iron disilicide [Fm-3m], -0.5% biaxial strain in the (111) plane by DFT-LDA (remark: without LO-TO splitting) => maximum zone-center phonon frequency (no LO-TO splitting) 334 1/cm
ZrPdSn [P63/mmc] by HSE (remark: doubtful: it includes the strain energy of another functional's geometry) => formation enthalpy -0.82 eV per atom
cubic zinc telluride, +1.6% uniaxial strain along [111], other dimensions held by r²SCAN => energy difference ΔE with respect to the unstrained lattice 2.116 meV atom⁻¹, uniaxial stress (tension positive) 1.467 GPa
V2SiO5 [I41/amd], -4.5% uniaxial strain along [001], other dimensions held by r²SCAN => net magnetic moment μ 0.50 μB/atom